Computed values

With r2SCAN, we obtain for an extra S atom in amorphous W2N (in one cell, at the most stable site, with nearby atoms W 2.37, W 2.40, W 2.44, W 2.54, W 2.55, N 2.61, N 2.63, W 2.71 Å away, without zero-point energy) (remark: not checked against measurements; a most stable site has a host atom moved to another place, and a lower one may have been missed; a learned potential made the glass) a solution energy per atom at the most stable site relative to triplet S2 gas of -1.56 eV. With r2SCAN+rVV10//rev-vdW-DF2, we obtain for SiCH3 adsorbed on Si/Ti-terminated Ti5Si3(0001) (remark: the same calculation in rev-vdW-DF2 missed its lab check; run without spin, with rev-vdW-DF2's change with spin added; the program warned about an electronic state) a formation energy referenced to gas-phase CH4, SiH4 and H2 of -0.59 eV. With ωB97M-V/SMD//B3LYP-D4, we obtain for the intermediate in the aqueous cleavage of the Si-O bond of Si(OH)3-OH by OH⁻ with N(CH3)4⁺ (3 further explicit waters, etchant at 1 mol/L, its parts already together, associative path; at this point: adduct) a WBI of the Si–O bond to the leaving group of 0.55, an IAO net charge q(Si) of the central atom of 1.85 e and an IAO-derived partial atomic charge on the O being displaced of -0.91 e. Calculations on gaseous GaC12H33OSi3 in the saturated vapor over solid Ga2(C4H11OSi)2(CH2SiMe3)4 (C4H11OSi has SMILES C[Si](C)(C)C[O-], CH2SiMe3 has SMILES C[Si](C)(C)[CH2-]) (P-1 molecular crystal with 2 formula units in the primitive unit cell) with r2SCAN-D4//rev-vdW-DF2 (remark: the same calculation in rev-vdW-DF2 missed its lab check on differences between like compounds; melting and decomposition are ignored; this method overstates metal-organics' vapor pressures, on average over tenfold) yield a molar fraction at a saturation vapour pressure of 1 Torr of 5.2e-05. With LAK on r2SCAN geometries, we obtain for a Ga atom (bonded to 4 O at 1.81 to 1.86 Å) in amorphous Ga2O3 (defect-free, quenched sample 5) (remark: such values missed their lab check; a learned potential made the glass) a nuclear quadrupole coupling constant C_Q of ⁷¹Ga of 11.1 MHz. With rev-vdW-DF2//r2SCAN+rVV10, we obtain for CF2 adsorbed on Si(111), with one F on each top Si atom (coverage 0.87 per nm², reacted: CF3 (with F from the surface, on Si)) (remark: not checked against measurements; an idealized termination; other products may be lower) an adsorption energy with surface reaction, referenced to the gas-phase molecule (exothermic negative) of -1.25 eV. With r2SCAN+rVV10//rev-vdW-DF2, we obtain for RuF on Ru/Si-terminated RuSi(110) (CsCl type) with 4.1 F/nm² precoverage (slab cell with a surface area of 0.97 nm²) (remark: the same calculation in rev-vdW-DF2 missed its lab check on clean surfaces) a formation energy E_f with respect to solid ruthenium and gaseous HF and H2 of 0.56 eV and an E_ads − E_ads(clean surface), positive if weaker of -0.21 eV. Calculations on the reaction Sc(Me-amd)Cp2* → Sc(cyclo[CCHCHCHCH])(Me-amd)(Cp)* + H* on Al/Sc-terminated Al3Sc(111) precovered with 10.3 Sc per nm² (2.03 nm² cell, Me-amd: N,N'-dimethylacetamidinate) with harmonic transition-state theory on optB88-vdW//rev-vdW-DF2 (remark: the same calculation in rev-vdW-DF2 missed its lab check on clean surfaces' barriers; the program warned about an electronic state; an adsorbate's ring lies on the surface, and has nearly left its metal; an adsorbed state may be short-lived; it may split as it lands; the barrier may be far too high, as the path may not begin at the reactant's lowest pose; the surface itself rearranges; the barrier may be far too high, as the top wasn't joined to the reactant; no saddle, as the path falls straight to the products; may be too fast, as any rise to the separated fragments isn't counted) yield a log10 of the forward rate constant in s⁻¹ at 200 °C of 9.5, a log10 of the forward rate constant in s⁻¹ at 300 °C of 9.9 and a log10 of the forward rate constant in s⁻¹ at 400 °C of 10.2. With r2SCAN, we obtain for Ta-doped β-Ga2O3 (C2/m, 8.33% of Ga sites substituted, 3.2×10²¹ cm⁻³) (periodic supercell, dopant charge state q = 0, site next to 6 O, undoped r2SCAN cell parameters, site point group m, SOC not included) (remark: not checked against measurements; the band is ill-defined, so it's taken as rigid; dopant states pin the Fermi level, so the carrier count is an estimate) a Fermi level position above the CBM of 1.567 eV. Calculations on the reaction SiH2Cl2(g) + NH2* → NH(SiH2Cl)* + HCl(g) (exchange with a surface group; the two bonds swap partners) at a surface In atom on otherwise H-covered InN(0001) (H on three top atoms in four, a neighbouring In bears H, 1.30 nm² cell) with transition-state theory on ωB97M-V//r2SCAN+rVV10 (remark: not checked against measurements; a higher saddle may lie on the way; the products lie above the transition state; the saddle may be that of another motion; the surface rearranged as it relaxed) yield a log10 r (r in s⁻¹ per free site), from the gas phase at 1 Torr and 400 °C of 4.1, a log10 r (r in s⁻¹ per free site), from the gas phase at 1 Torr and 550 °C of 3.9, a log10 r (r in s⁻¹ per free site), from the gas phase at 1 Torr and 700 °C of 3.8, a log10 k (s⁻¹) for barrier crossing starting from an intermediate, 400 °C of -1.0, a log10 k (s⁻¹) for barrier crossing starting from an intermediate, 550 °C of 1.7 and a log10 k (s⁻¹) for barrier crossing starting from an intermediate, 700 °C of 3.6. Calculations on C on O's site near the interface of amorphous HfO2 on amorphous InGaZnO4 (3.7 Å into the amorphous InGaZnO4 from interface 2) with r2SCAN (remark: one site in one model; one charge is only metastable; the glass itself may hold the carrier; includes a wider rearrangement of the stack; an unsure charge correction; the same calculation in HSE06 missed its lab check) yield a (+6/+4) charge transition level above the a-InGaZnO4 VBM of 1.70 eV. With PW6B95-D3(BJ)//ωB97X-D3(BJ), we obtain for the exchange reaction HfI4(g) + SiH(CH3)3(g) → HfHI3(g) + SiI(CH3)3(g) (remark: not checked against measurements) an enthalpy change of the reaction at 298 K of 96.0 kJ mol⁻¹. Calculations on Sr on Be's site in wurtzite BeO (P63mc) with r2SCAN (remark: may be far off, from a poor partition) yield a Bader charge of the Sr atom in charge state 0 of 1.49 e and a Bader charge of the Sr atom in charge state -2 of 1.37 e. Calculations on CH3OH* → CH3O* + H* on Ru(0001) precovered with 1.3 dmpd nm⁻² (1.59 nm² cell, dmpd: 2,4-dimethylpentadienyl) with harmonic transition-state theory on r2SCAN+rVV10//rev-vdW-DF2 (remark: the same calculation in rev-vdW-DF2 missed its lab check on clean surfaces' barriers) yield a log10 of the forward rate constant in s⁻¹ at 200 °C of 7.7, a log10 of the forward rate constant in s⁻¹ at 300 °C of 8.6, a log10 of the forward rate constant in s⁻¹ at 400 °C of 9.2 and a log10(k_rev/s⁻¹) at 300 °C, per site at unit coverages of 2.1. With TASK on r2SCAN geometries, we obtain for Nb-doped InGaZnO4 (R3m, 6.25% of In sites, 7.7×10²⁰ cm⁻³) (separate Ga and Zn layers, neutral dopants (periodic supercell), pristine r2SCAN lattice, site symmetry 3m, spin-orbit coupling excluded) (remark: not checked against measurements; another form is close in energy, and other methods may prefer it; dopant states pin the Fermi level, so the carrier count is an estimate) a band-center energy of the second-lowest Nb d level in the minority-spin conduction band, referenced to the VBM of 5.12 eV, an E_bottom of the second-lowest minority-spin Nb d level in the CB measured from the VBM of 5.01 eV, a top of the second-lowest minority-channel Nb d-like state in the conduction band above the VB edge of 5.49 eV, a fractional occupancy of the second-lowest Nb d-derived level in the conduction band, minority spin of 0.0 % and a fraction on Nb of the second-lowest minority-spin Nb d level in the conduction band of 58 %. With r2SCAN+rVV10 in VASP, we obtain for a single Ge adatom on monolayer 1T-SnS2 (remark: this method missed its lab check on barriers; may depend on the cell and k-mesh) a hopping barrier along the easiest diffusion direction of 0.307 eV. Calculations on Pt(CH3)(OH)(CO)2 + H2O → Pt(OH)2(CO)2 + CH4 (gas-phase protonolysis) with ωB97X-D3(BJ) yield a ΔS of reaction at 1 bar and 298 K of -12.1 J/(mol K) and a zero-point energy correction to the reaction enthalpy of 2.9 kJ mol⁻¹. Calculations on the reaction MoCp2* → Mo(cyclo[CCHCHCHCH])(Cp)* + H* on Mo/Si-terminated tetragonal MoSi2(110) with harmonic transition-state theory on RPBE//rev-vdW-DF2 (remark: an adsorbate's ring lies on the surface, and has nearly left its metal) yield a log10(k_rev/s⁻¹) at 300 °C, per site at unit coverages of 8.8. With PBE0-D3(BJ)/SMD//B3LYP-D4 with 12 explicit outer waters, we obtain for the reaction [Zr(OH)4(H2O)2] + C5H2F6O2 ⇌ [Zr(C5HF6O2)(OH)3(H2O)] + 2 H2O in aqueous solution (ligand, in any protonation state: hexafluoroacetylacetonate) (remark: not checked against measurements, and ωB97M-V/SMD's mean absolute error on binding constants is 2.5 log units) a common logarithm of the reaction equilibrium constant at 25 °C of 11.0. Calculations on an O atom (neighbours Zn at 1.93 Å (which has 4 O), Zn at 2.03 Å (4 O), Zn at 2.11 Å (4 O), In at 2.15 Å (5 O); 2.37 Å from the defect) at an O vacancy with one H 3.5 Å away (charge -1; as H on metal; the missing O was bonded to 1 In and 3 Zn; the metals nearest to the vacant site are Zn at 1.5 Å, Zn at 2.0 Å, Zn at 2.1 Å, In at 2.1 Å and In at 3.5 Å) in amorphous In-Zn oxide (In:Zn = 1:3) with HSE06 ΔSCF on r2SCAN geometries (remark: not checked against measurements; a learned potential made the glass; it may ionize in a larger cell; metals trap two of the electrons, and in HSE06 such forms are almost never as stable as charge +1; without the cell's charged background, about 0.2 eV higher per unit of positive charge) yield an O 1s core-level shift (CLS) from the mean O binding energy in the pristine film of -0.32 eV. Calculations on the 6-cation-layer unsupported (101) slab of anatase TiO2 (space group I41/amd) (2×1 cell with bare faces: 1 Ba substituted for Ti, 1 V_O, 39 Å² cell, dopant layer = 2nd cation layer from the surface) with r2SCAN on r2SCAN+rVV10 geometries (remark: not checked against measurements) yield a solution energy (taking up rock-salt BaO and giving off rutile TiO2) of 0.302 eV per Ba and a ΔE_vac(doped) − ΔE_vac(undoped) with ΔE_vac taken as dopant-side face minus far face of 0.29 eV. With r2SCAN, we obtain for B on Si's site next to B on Si's site in 4H-SiC (P63mc) (4H polytype, charge 0, C1 symmetry, local vibrational mode: the 2nd highest of 4, mostly of atoms other than the defect's B and B, in a phonon gap) (remark: its lab check passed, but had no case like this) a harmonic isotope shift for ¹¹B → ¹⁰B at both B atoms of the defect of 0.7 1/cm. With r2SCAN on HSE06 geometries, we obtain for the titanium-yttrium pair (Ti_Hf–Y_Hf) in ordered Hf0.5Zr0.5O2 (Pc) (polar orthorhombic phase, Hf and Zr in alternate (001) planes, charge 0, spin 1/2, about C1 symmetry, nucleus: O with 1 Hf at 2.13 Å, 1 Ti at 2.14 Å, 1 O at 2.26 Å and 1 Zr at 2.27 Å, with the most spin) (remark: a lower, rearranged state exists) an oxygen-17 quadrupole coupling constant (QCC) of -8.32 MHz and a local spin population from Voronoi analysis of 0.562 electrons. Calculations on vanadium on the aluminum site in ordered Ga0.25Al0.75P (P-43m) (alloy with ordered site occupancies) with HSE06 (remark: a charge may not be stable; this method missed its lab check) yield a highest stable charge state of 1 e. With DD-PBE0 on HSE06 geometries, we obtain for the zirconium-fluorine pair (Zr_Si–F_i) in α-quartz silica (charge 0, spin 1/2, about C1 symmetry, nucleus: Si with 4 O at 1.61 to 1.63 Å, 3.53 Å from the atom with the most spin) (remark: the isotropic part lacks core polarization) an isotropic HFCC of ²⁹Si of -0.07 MHz and an anisotropic ²⁹Si hyperfine constant b (A∥ = a + 2b) of -0.36 MHz. With r2SCAN, we obtain for a Ga atom (bonded to 4 O; 3.04 Å from the defect) at an O vacancy with one H 2.3 Å away (charge -1; as H on metal; the missing O was bonded to 2 In and 1 Ga; the metals nearest to the vacant site are Ga at 1.4 Å, In at 1.8 Å, In at 2.2 Å, Ga at 3.3 Å and Zn at 3.5 Å) in non-crystalline InGaZnO4 formed by cooling at 3 kelvin per picosecond (remark: such values missed their lab check; a learned potential made the glass; metals trap two of the electrons, and in HSE06 such forms are almost never as stable as charge +1) a nuclear quadrupole coupling constant C_Q of ⁷¹Ga of -25.9 MHz and a quadrupole asymmetry parameter η of 0.79. Calculations on iridium on the tin site (Ir_Sn) in rutile tin dioxide (P42/mnm) (charge +2, spin 1/2, about D2h symmetry, nucleus: O with 3 Sn at 2.05 to 2.08 Å, 3.8 Å from the atom with the most spin, mean of 4 alike) with r2SCAN on HSE06 geometries (remark: in a test radical the isotropic part was over 25% off the all-electron value) yield an isotropic hyperfine parameter a for ¹⁷O of -3.50 MHz and an electron–nuclear dipolar coupling constant T for ¹⁷O (A∥ = A_iso + 2T) of -1.37 MHz. With ωB97M-V/SMD//B3LYP-D4, we obtain for Sn–O bond cleavage in Sn(OH)F2-OSn(OH)3 (a cluster model of SnO2) by HCl in aqueous solution (reactants plus 3 explicit H2O, preformed etchant complex conc. 1 M, incoming group attaches to the metal first) (remark: this method missed its lab check; the metal has fewer neighbors than in many solids, so may react far more easily than its film; the metal may hold too few waters; ωB97M-V's barriers on metals are below measured ones; forms with a further bridge, which can be much lower, were left out) a gas-phase electronic term ΔE‡_gas of the Gibbs energy of activation at 25 °C of 36.4 kJ mol⁻¹, a ΔΔG‡_solv (continuum model, 25 °C) of 20.6 kJ mol⁻¹, a zero-point energy contribution to the Gibbs free energy of activation at 25 °C of -0.5 kJ mol⁻¹, a finite-temperature enthalpy correction to the Gibbs free energy barrier (without ZPVE) at 25 °C of -0.8 kJ mol⁻¹ and an entropy term (-TΔS) of the free energy barrier at 25 °C of 1.3 kJ mol⁻¹. With r2SCAN, we obtain for an O vacancy close to the o-HfO2(100)/a-SiO2 heterointerface (4.5 Å deep on the o-HfO2 side of interface 2, site bound to 3 Hf) (remark: one site in one model; a metastable level in HSE06; the same calculation in HSE06 missed its lab check) an ε(0/-1) above the valence band of orthorhombic-phase HfO2 of 4.47 eV and an ε(-1/-2) above the valence band of orthorhombic-phase HfO2 of 4.52 eV. Calculations on an O atom (neighbours Ga at 1.86 Å (which has 4 O), Ga at 1.87 Å (4 O), Ga at 1.92 Å (4 O); 3.98 Å from the defect) at an O vacancy holding one H (charge +1; as H on metal; the missing O was bonded to 2 Ga and 1 Zn; nearest metals Ga at 1.7 Å, Zn at 2.0 Å, Ga at 2.5 Å, Zn at 2.9 Å and Ga at 3.1 Å) in non-crystalline Ga-Zn oxide of metal composition Ga:Zn = 2:1 with r2SCAN (remark: not checked against measurements; a learned potential made the glass; includes a lasting rearrangement of the glass; without the cell's charged background, about 0.2 eV higher per unit of positive charge; with the core hole its sign may differ) yield an O 1s binding energy shift in the initial-state approximation, relative to the O mean in the pristine film of 0.39 eV and a change in the atom's initial-state O 1s binding energy on introducing the defect of 0.74 eV. With r2SCAN, we obtain for the recoil ejection of MoH from the surface of initially bare Mo(110), then modified (added H: 1.2 per nm²) (kick along the outward normal to the group MoH as a whole with ligands that it shared with its neighbours, which has 10 Mo-Mo and 2 H-Mo bonds to the surface and whose Mo lies 1.11 Å below the highest atom, 0.84 nm² cell at 0 K) (remark: this method missed its lab check on differences between elements' cohesive energies) an energy cost of removing a neutral MoH group with both fragment and surface held rigid of 8.49 eV. With PBEsol on rescaled r2SCAN geometries, we obtain for a freestanding 0.63-nm-thick (110)-oriented thin film of tantalum carbide (TaC) (Fm-3m) (number of atomic layers N = 4) (remark: this method missed its lab check on elements' work functions) an electron work function of 4.26 eV.